Simulation summary

1. amorphous indium gallium zinc oxide with an atomic ratio of In:Ga:Zn = 1:3:2, Ga atom (bonded to 4 O and 1 H; to 4 O without the defect; 1.92 Å from the defect) at interstitial H (charge -1; as H on metal; nearest metals Zn at 1.6 Å, Ga at 1.9 Å, Ga at 2.7 Å, Zn at 2.7 Å and Zn at 3.6 Å): r2SCAN meta-GGA (remark: not checked against measurements; a learned potential made the glass; usually not the lowest form at this charge; without the cell's charged background, about 0.2 eV higher per unit of positive charge; with the core hole its sign may differ) Ga 1s BE shift (initial state only) vs. mean Ga BE of the defect-free film -0.32 eV, initial-state chemical shift of the Ga 1s XPS binding energy from the same atom's defect-free value -0.32 eV
2. lone Pd ad-atom on Mg(0001): r2SCAN+rVV10 (remark: this method missed its lab check on barriers) adatom migration barrier for hopping in the most favourable direction 0.080 eV